SOGGA run on orthorhombic PbHgSTe in Pmm2 finished: hole mass (harmonic mean over directions) = 0.744 m_e
DFT (PBEsol) run on tetragonal TlHCl in I4/mmm finished: mean electron mass = 0.56 electron masses
rVV10 run on tetragonal titanium(IV) telluride (TiTe2) in I4/mmm (remark: without LO-TO splitting) finished: top optical phonon = 183 cm⁻¹
r2SCAN+D3(BJ) run on CsK2YNb2O8 in P-3m1 finished: highest zone-centre vibration of the computed cell = 896.0 cm⁻¹
DFT (PBEsol) run on Y3Pd2Al in P4/mmm finished: volume = 21.5 Å³ per atom
DFT (r2SCAN) run on rhombohedral InAl2BAs4 in R3m finished: lowest optical phonon at the zone centre (negative if imaginary) = 45.54 cm⁻¹
DFT (r2SCAN) run on cubic MgHfRuPt in F-43m (remark: doubtful) finished: Drude plasma energy (mean over directions) = 2.091 eV
DFT (r2SCAN) run on trigonal HfFe5S6 in P-31m (remark: not the ground state) finished: energy of formation = -0.54 eV per atom